Simulation summary

r²SCAN predicts that S→Al substitution (S in place of Al) at the Σ3 (111)[1-10] symmetric tilt GB in CsCl-structure IrAl (substituting on the most compressed Al site, one solute atom per 0.62 nm²) (remark: not checked against measurements) has a segregation energy relative to a substitutional site in bulk IrAl (negative = favorable segregation) of -1.89 eV.